Relaxed structures from a DFT study of Na on Zn's site at the Zn core of the 30° Shockley partial in ZnTe (F-43m)

They can include metastable forms and reference structures, such as a clean host or a free molecule. Learned potentials proposed many of the starting structures, and made any amorphous part.

The defect in the perfect supercell (NaTe288Zn287, charge -1), relaxed in r2SCAN:
576
Lattice="22.469 -21.184 0 22.469 21.184 0 0 0 17.2967" pbc="T T T"
Te 22.468 -18.539 0.003
Zn 24.963 -17.658 0.003
Te 17.475 -14.999 0.003
Te 24.96 -15.01 0.004
Zn 19.972 -14.121 0.003
Zn 27.457 -14.128 0.004
Te 12.482 -11.469 0.001
Te 19.969 -11.473 0.003
Te 27.45 -11.482 0.006
Zn 14.979 -10.589 0.002
Zn 22.466 -10.594 0.004
Zn 29.951 -10.597 0.003
Te 29.911 -7.951 0.03
Te 14.979 -7.941 0.002
Te 22.459 -7.946 0.005
Zn 9.986 -7.059 0
Zn 17.475 -7.06 0.003
Zn 24.956 -7.064 0.011
Zn 32.416 -7.088 0.02
Te 9.988 -4.411 0.001
Te 17.478 -4.412 0.002
Te 24.97 -4.416 0.005
Te 32.468 -4.423 0.021
Te 39.946 -4.431 -0.001
Zn 4.99 -3.532 0.001
Zn 12.484 -3.527 0.002
Zn 19.977 -3.532 0.003
Zn 27.474 -3.538 0.008
Zn 34.963 -3.486 0.019
Te 4.994 -0.884 0.002
Te 12.485 -0.881 0.002
Te 19.977 -0.885 0.001
Te 27.468 -0.887 0.005
Te 42.443 -0.887 0.001
Te 34.942 -0.835 0.029
Zn 7.489 0 0.002
Zn 14.982 0.004 0.002
Zn 22.474 -0.002 0.002
Zn 29.969 -0.008 0.007
Zn 37.449 0.008 0.003
Te 7.491 2.645 0.003
Te 14.982 2.648 0.001
Te 22.473 2.645 -0.001
Te 29.962 2.645 0.004
Te 37.45 2.662 0.005
Zn 9.989 3.534 0.003
Zn 17.479 3.534 -0.001
Zn 24.97 3.529 0.001
Zn 32.453 3.542 0.009
Zn 39.946 3.536 0.003
Te 9.99 6.176 0.002
Te 32.453 6.19 0.004
Zn 12.488 7.083 0.003
Zn 27.463 7.06 0
Zn 34.952 7.066 0.003
Te 12.499 9.713 -0.001
Zn 29.957 10.594 0
Zn 14.985 10.732 -0.001
Te 29.96 13.242 -0.001
Te 24.966 16.768 0
Zn 19.953 17.639 0.002
Zn 22.465 21.178 0.003
Zn 36.272 -7.113 2.03
Zn 33.712 -10.578 2.145
Zn 38.685 -3.544 2.144
Te 16.223 9.717 2.136
Te 18.715 13.242 2.136
Zn 21.218 -17.657 2.164
Te 21.217 -15.008 2.165
Te 28.712 -15.006 2.164
Zn 16.227 -14.12 2.166
Zn 23.714 -14.126 2.166
Te 16.225 -11.471 2.165
Te 23.71 -11.479 2.167
Te 31.209 -11.474 2.163
Zn 11.233 -10.589 2.163
Zn 18.722 -10.591 2.166
Zn 26.209 -10.597 2.168
Te 11.235 -7.941 2.162
Te 18.721 -7.943 2.166
Te 26.191 -7.949 2.177
Te 33.718 -7.937 2.168
Zn 13.73 -7.058 2.163
Zn 21.218 -7.063 2.168
Zn 28.686 -7.066 2.184
Te 6.243 -4.412 2.163
Te 13.733 -4.411 2.164
Te 21.224 -4.415 2.165
Te 28.712 -4.416 2.175
Te 36.198 -4.43 2.168
Zn 8.738 -3.529 2.163
Zn 16.23 -3.528 2.164
Zn 23.724 -3.534 2.167
Zn 31.22 -3.54 2.167
Te 1.249 -0.885 2.164
Te 8.74 -0.882 2.164
Te 16.23 -0.882 2.164
Te 23.722 -0.886 2.165
Te 31.209 -0.884 2.175
Te 38.695 -0.886 2.162
Zn 3.743 -0.002 2.164
Zn 11.236 0.004 2.164
Zn 18.728 -0.001 2.162
Zn 26.221 -0.005 2.166
Zn 33.699 0.025 2.183
Zn 41.188 -0.007 2.16
Te 3.746 2.647 2.165
Te 11.238 2.648 2.164
Te 18.729 2.644 2.159
Te 26.218 2.644 2.163
Te 41.192 2.646 2.164
Te 33.699 2.671 2.176
Zn 6.242 3.532 2.164
Zn 13.735 3.537 2.163
Zn 21.224 3.531 2.16
Zn 28.715 3.527 2.166
Zn 36.201 3.536 2.167
Te 13.734 6.179 2.162
Te 21.224 6.176 2.156
Te 28.712 6.176 2.162
Te 36.199 6.186 2.166
Zn 8.742 7.067 2.16
Zn 16.228 7.079 2.151
Zn 23.718 7.06 2.159
Zn 31.205 7.066 2.166
Te 23.72 9.707 2.155
Te 31.206 9.714 2.163
Zn 18.713 10.6 2.154
Zn 26.212 10.59 2.159
Te 26.219 13.239 2.158
Zn 21.203 14.116 2.15
Zn 28.71 14.125 2.161
Te 21.222 16.767 2.162
Zn 23.712 17.648 2.163
Te 22.468 -18.539 4.326
Zn 24.964 -17.655 4.326
Te 17.473 -15.007 4.327
Te 24.965 -15.007 4.327
Zn 19.97 -14.125 4.327
Zn 27.464 -14.122 4.326
Te 12.481 -11.471 4.326
Te 19.969 -11.476 4.328
Te 27.463 -11.475 4.328
Zn 14.977 -10.59 4.327
Zn 22.466 -10.594 4.329
Zn 29.965 -10.592 4.324
Te 14.976 -7.942 4.326
Te 22.461 -7.946 4.332
Te 29.961 -7.945 4.331
Zn 9.987 -7.058 4.324
Zn 17.472 -7.06 4.326
Zn 24.958 -7.064 4.339
Zn 32.472 -7.073 4.322
Te 9.988 -4.41 4.325
Te 17.478 -4.413 4.326
Te 24.968 -4.415 4.332
Te 32.462 -4.419 4.336
Te 39.941 -4.419 4.319
Zn 4.992 -3.53 4.325
Zn 12.484 -3.527 4.326
Zn 19.977 -3.533 4.327
Zn 27.469 -3.535 4.334
Zn 34.968 -3.544 4.322
Te 4.995 -0.882 4.326
Te 12.486 -0.881 4.326
Te 19.977 -0.887 4.324
Te 27.464 -0.885 4.332
Te 34.952 -0.886 4.331
Te 42.44 -0.887 4.324
Zn 7.49 0.003 4.326
Zn 14.983 0.003 4.326
Zn 22.474 -0.002 4.325
Zn 29.964 -0.005 4.334
Zn 37.449 -0.008 4.324
Te 7.492 2.65 4.326
Te 14.983 2.648 4.325
Te 22.473 2.644 4.322
Te 29.959 2.646 4.331
Te 37.447 2.646 4.327
Zn 9.99 3.537 4.325
Zn 17.48 3.531 4.319
Zn 24.969 3.528 4.324
Zn 32.453 3.539 4.338
Zn 39.943 3.526 4.326
Te 9.99 6.182 4.325
Te 17.481 6.174 4.31
Te 24.969 6.175 4.32
Te 32.452 6.187 4.33
Zn 12.489 7.072 4.322
Zn 19.975 7.062 4.317
Zn 27.464 7.059 4.324
Zn 34.95 7.064 4.328
Te 12.486 9.714 4.319
Te 19.977 9.706 4.31
Te 27.465 9.707 4.321
Zn 14.99 10.598 4.301
Zn 22.469 10.59 4.317
Zn 29.957 10.597 4.323
Te 14.978 13.241 4.273
Te 22.474 13.238 4.309
Te 29.962 13.244 4.322
Zn 17.474 14.111 4.3
Zn 24.965 14.12 4.318
Te 24.968 16.769 4.324
Zn 19.964 17.644 4.322
Zn 22.464 21.179 4.325
Zn 36.202 -7.063 6.42
Zn 21.219 -17.657 6.488
Te 21.22 -15.007 6.488
Te 28.713 -15.004 6.489
Zn 16.225 -14.125 6.488
Zn 23.717 -14.124 6.489
Te 16.224 -11.475 6.488
Te 23.717 -11.476 6.489
Te 31.212 -11.473 6.49
Zn 11.232 -10.588 6.487
Zn 18.72 -10.594 6.488
Zn 26.217 -10.593 6.49
Te 11.234 -7.94 6.487
Te 18.716 -7.945 6.489
Te 26.218 -7.944 6.494
Te 33.705 -7.945 6.502
Zn 13.73 -7.058 6.488
Zn 21.211 -7.062 6.489
Zn 28.725 -7.067 6.495
Te 6.244 -4.411 6.486
Te 13.733 -4.412 6.488
Te 21.222 -4.415 6.49
Te 28.717 -4.417 6.497
Te 36.201 -4.415 6.501
Zn 8.739 -3.527 6.487
Zn 16.23 -3.53 6.488
Zn 23.722 -3.532 6.493
Zn 31.221 -3.541 6.497
Zn 38.702 -3.544 6.486
Te 1.248 -0.884 6.487
Te 8.741 -0.88 6.487
Te 16.231 -0.884 6.487
Te 23.719 -0.884 6.49
Te 31.212 -0.889 6.497
Te 38.696 -0.889 6.489
Zn 3.743 0 6.487
Zn 11.237 0.005 6.488
Zn 18.729 -0.005 6.485
Zn 26.217 -0.002 6.492
Zn 33.712 -0.012 6.495
Zn 41.191 -0.008 6.487
Te 3.746 2.648 6.488
Te 18.731 2.639 6.479
Te 26.215 2.646 6.489
Te 33.703 2.644 6.492
Te 41.192 2.644 6.488
Te 11.237 2.65 6.488
Zn 6.243 3.533 6.488
Zn 13.735 3.536 6.487
Zn 21.226 3.528 6.484
Zn 28.711 3.527 6.492
Zn 36.199 3.526 6.489
Te 13.734 6.18 6.486
Te 21.227 6.173 6.478
Te 28.71 6.177 6.488
Te 36.197 6.178 6.488
Zn 8.744 7.065 6.488
Zn 16.236 7.054 6.473
Zn 23.721 7.059 6.482
Zn 31.201 7.071 6.487
Te 16.238 9.696 6.461
Te 23.724 9.705 6.477
Te 31.204 9.718 6.486
Zn 11.248 10.591 6.487
Zn 18.731 10.587 6.474
Zn 26.216 10.591 6.482
Te 18.74 13.235 6.461
Te 26.223 13.239 6.478
Zn 21.23 14.118 6.472
Zn 28.714 14.125 6.483
Te 21.221 16.768 6.486
Zn 23.714 17.65 6.486
Te 15.019 13.212 8.543
Te 22.469 -18.538 8.65
Te 17.473 -15.008 8.65
Zn 19.969 -14.126 8.649
Te 12.48 -11.47 8.649
Te 19.968 -11.477 8.649
Zn 14.977 -10.59 8.649
Zn 22.465 -10.595 8.649
Te 14.976 -7.942 8.65
Te 22.458 -7.946 8.648
Zn 9.985 -7.058 8.649
Zn 24.953 -7.063 8.643
Te 9.988 -4.411 8.649
Zn 4.993 -3.529 8.648
Zn 12.484 -3.528 8.65
Te 4.996 -0.881 8.649
Te 12.485 -0.882 8.649
Zn 7.491 0.003 8.649
Zn 14.982 0.001 8.649
Te 7.492 2.65 8.65
Te 14.982 2.645 8.648
Te 22.471 2.646 8.649
Zn 17.484 3.518 8.641
Zn 32.45 3.543 8.642
Te 17.488 6.158 8.63
Te 24.967 6.177 8.647
Te 32.451 6.19 8.646
Zn 19.979 7.057 8.64
Zn 27.462 7.061 8.649
Zn 34.95 7.065 8.648
Te 19.984 9.701 8.634
Te 27.463 9.709 8.647
Zn 14.998 10.564 8.63
Zn 22.475 10.588 8.639
Zn 29.956 10.597 8.649
Te 22.492 13.236 8.629
Te 29.959 13.244 8.648
Zn 17.508 14.114 8.63
Zn 24.979 14.122 8.64
Te 24.97 16.77 8.647
Zn 22.466 21.179 8.65
Zn 24.965 -17.655 8.65
Te 24.966 -15.006 8.65
Zn 27.465 -14.122 8.651
Te 27.466 -11.475 8.652
Zn 29.968 -10.594 8.657
Te 29.973 -7.946 8.659
Zn 17.473 -7.06 8.651
Zn 32.486 -7.07 8.689
Te 17.477 -4.413 8.651
Te 24.971 -4.414 8.654
Te 32.465 -4.421 8.666
Te 39.944 -4.419 8.656
Zn 34.97 -3.557 8.688
Zn 19.975 -3.531 8.652
Zn 27.475 -3.534 8.66
Te 19.975 -0.885 8.65
Te 27.464 -0.885 8.654
Te 34.957 -0.897 8.658
Te 42.441 -0.887 8.651
Zn 22.473 -0.001 8.652
Zn 29.965 -0.011 8.659
Zn 37.452 -0.009 8.656
Te 29.96 2.643 8.653
Te 37.447 2.644 8.651
Zn 9.99 3.536 8.65
Zn 24.968 3.529 8.651
Zn 39.943 3.526 8.651
Te 9.99 6.181 8.651
Zn 12.491 7.067 8.653
Te 12.487 9.712 8.656
Zn 19.97 17.644 8.652
Zn 36.358 -7.174 10.745
Zn 21.218 -17.658 10.812
Te 21.217 -15.008 10.811
Te 28.714 -15.005 10.813
Zn 16.227 -14.119 10.81
Zn 23.714 -14.127 10.811
Te 16.225 -11.471 10.811
Te 23.71 -11.479 10.811
Te 31.216 -11.473 10.818
Zn 11.232 -10.589 10.811
Zn 18.723 -10.591 10.811
Zn 26.208 -10.598 10.81
Te 11.234 -7.941 10.811
Te 18.721 -7.943 10.812
Te 26.188 -7.949 10.804
Zn 13.729 -7.059 10.812
Zn 21.218 -7.061 10.812
Zn 28.678 -7.06 10.787
Te 6.242 -4.412 10.811
Te 13.732 -4.412 10.812
Te 21.224 -4.414 10.813
Te 28.724 -4.414 10.822
Zn 31.241 -3.555 10.845
Zn 38.698 -3.553 10.837
Zn 8.738 -3.529 10.812
Zn 16.229 -3.529 10.813
Zn 23.723 -3.533 10.815
Te 1.252 -0.883 10.811
Te 8.739 -0.883 10.811
Te 16.23 -0.883 10.812
Te 23.721 -0.885 10.814
Te 31.212 -0.896 10.821
Te 38.697 -0.893 10.818
Zn 3.745 0 10.811
Zn 11.236 0.001 10.812
Zn 18.728 -0.001 10.813
Zn 26.22 -0.003 10.818
Zn 33.691 0.03 10.786
Zn 41.191 -0.009 10.816
Te 3.747 2.648 10.812
Te 11.236 2.646 10.811
Te 18.727 2.644 10.811
Te 26.216 2.646 10.813
Te 41.192 2.644 10.812
Te 33.698 2.674 10.803
Zn 6.244 3.532 10.812
Zn 13.734 3.532 10.811
Zn 21.223 3.531 10.811
Zn 28.714 3.528 10.814
Zn 36.202 3.537 10.809
Te 13.735 6.173 10.812
Te 21.223 6.176 10.808
Te 28.711 6.177 10.811
Te 36.199 6.187 10.81
Zn 16.242 7.035 10.791
Zn 8.745 7.065 10.817
Zn 23.717 7.061 10.809
Zn 31.204 7.066 10.811
Te 16.251 9.666 10.776
Te 23.719 9.708 10.807
Te 31.206 9.714 10.81
Zn 11.256 10.597 10.838
Zn 18.731 10.587 10.796
Zn 26.212 10.592 10.809
Te 18.772 13.232 10.776
Te 26.218 13.24 10.809
Zn 21.249 14.117 10.79
Zn 28.71 14.124 10.811
Te 21.227 16.768 10.811
Zn 23.717 17.651 10.81
Te 33.734 -7.937 10.862
Te 36.203 -4.445 10.862
Zn 15.016 10.567 12.939
Te 15.092 13.159 12.908
Zn 17.511 14.095 12.938
Te 22.468 -18.539 12.974
Zn 24.963 -17.659 12.973
Te 17.477 -14.995 12.973
Te 24.958 -15.012 12.973
Zn 19.974 -14.119 12.974
Zn 27.455 -14.134 12.974
Te 12.482 -11.47 12.973
Te 19.97 -11.472 12.974
Te 27.443 -11.49 12.974
Zn 14.978 -10.589 12.974
Zn 22.468 -10.592 12.974
Zn 29.946 -10.622 12.981
Te 29.857 -7.973 12.962
Te 14.978 -7.941 12.974
Te 22.462 -7.945 12.975
Zn 9.985 -7.059 12.973
Zn 17.475 -7.06 12.975
Zn 24.96 -7.063 12.976
Te 9.987 -4.411 12.974
Te 17.478 -4.412 12.975
Te 24.971 -4.415 12.977
Te 32.499 -4.444 13.003
Te 39.952 -4.424 12.989
Zn 4.99 -3.532 12.973
Zn 12.484 -3.528 12.974
Zn 19.976 -3.531 12.976
Zn 27.473 -3.538 12.984
Te 4.994 -0.884 12.974
Te 12.485 -0.882 12.974
Te 19.976 -0.885 12.975
Te 27.469 -0.887 12.978
Te 42.445 -0.885 12.976
Te 34.944 -0.777 12.961
Zn 7.489 -0.001 12.974
Zn 14.982 0.003 12.975
Zn 22.474 -0.001 12.976
Zn 29.969 -0.007 12.983
Zn 37.471 0.022 12.98
Te 7.49 2.645 12.974
Te 14.982 2.647 12.974
Te 22.472 2.646 12.973
Te 29.962 2.645 12.976
Te 37.454 2.671 12.973
Zn 9.988 3.531 12.974
Zn 17.479 3.533 12.973
Zn 24.968 3.53 12.975
Zn 32.454 3.538 12.975
Zn 39.952 3.541 12.974
Te 9.988 6.173 12.976
Te 17.477 6.174 12.971
Te 24.967 6.177 12.972
Te 32.454 6.187 12.973
Zn 12.488 7.071 12.976
Zn 19.97 7.065 12.968
Zn 27.462 7.06 12.973
Zn 34.951 7.066 12.973
Te 12.494 9.705 12.99
Te 19.972 9.709 12.967
Te 27.463 9.709 12.971
Zn 22.463 10.593 12.968
Zn 29.956 10.595 12.973
Te 22.473 13.24 12.97
Te 29.96 13.242 12.973
Zn 24.963 14.12 12.972
Te 24.967 16.769 12.973
Zn 19.964 17.644 12.975
Zn 22.467 21.179 12.973
Zn 32.33 -7.172 13.077
Zn 35.014 -3.376 13.076
Na 35.245 -6.387 13.471
Zn 21.229 -17.645 15.137
Te 21.222 -14.999 15.137
Te 28.693 -15.025 15.137
Zn 16.228 -14.118 15.137
Zn 23.718 -14.122 15.137
Te 16.226 -11.47 15.136
Te 23.711 -11.476 15.138
Te 31.173 -11.517 15.14
Zn 11.233 -10.589 15.136
Zn 18.723 -10.59 15.137
Zn 26.209 -10.597 15.14
Te 11.235 -7.941 15.135
Te 18.721 -7.942 15.137
Te 26.192 -7.948 15.143
Zn 13.731 -7.058 15.136
Zn 21.218 -7.062 15.138
Te 6.242 -4.413 15.136
Te 13.733 -4.411 15.136
Te 21.224 -4.415 15.138
Te 28.723 -4.418 15.143
Zn 8.737 -3.529 15.136
Zn 16.23 -3.528 15.137
Zn 23.724 -3.534 15.14
Zn 38.704 -3.488 15.15
Te 1.246 -0.888 15.136
Te 8.739 -0.882 15.136
Te 16.23 -0.882 15.137
Te 23.722 -0.885 15.137
Te 31.215 -0.892 15.143
Te 38.724 -0.837 15.14
Zn 3.74 -0.008 15.136
Zn 11.236 0.003 15.136
Zn 18.728 0 15.136
Zn 26.221 -0.004 15.14
Zn 41.21 0.023 15.138
Te 3.738 2.639 15.137
Te 11.237 2.648 15.137
Te 18.728 2.645 15.135
Te 26.218 2.645 15.136
Te 33.7 2.672 15.142
Te 41.204 2.669 15.137
Zn 6.234 3.517 15.137
Zn 13.733 3.539 15.136
Zn 21.223 3.533 15.135
Zn 28.715 3.528 15.138
Zn 36.203 3.539 15.139
Te 13.735 6.179 15.138
Te 21.221 6.178 15.131
Te 28.712 6.177 15.135
Te 36.2 6.188 15.136
Zn 8.721 7.036 15.139
Zn 16.23 7.08 15.135
Zn 23.716 7.062 15.133
Zn 31.206 7.066 15.136
Te 16.221 9.71 15.141
Te 23.717 9.708 15.131
Te 31.206 9.714 15.134
Zn 18.705 10.604 15.124
Zn 26.21 10.591 15.133
Te 18.72 13.244 15.141
Te 26.217 13.239 15.133
Zn 21.202 14.112 15.134
Zn 28.709 14.124 15.134
Te 21.22 16.765 15.137
Zn 23.709 17.646 15.135
Zn 33.665 -10.614 15.15
Te 33.598 -8.021 15.204
Zn 28.689 -7.067 15.161
Te 36.237 -4.288 15.203
Zn 31.237 -3.551 15.154
Zn 33.701 0.023 15.16
Te 14.875 13.312 17.096
Te 17.479 6.175 17.292
Te 24.968 6.176 17.294
Zn 19.971 7.069 17.292
Te 19.969 9.711 17.287
Te 27.464 9.708 17.294
Zn 22.46 10.591 17.292
Te 22.472 13.238 17.292
Zn 17.344 14.069 17.295
Zn 24.962 14.12 17.295
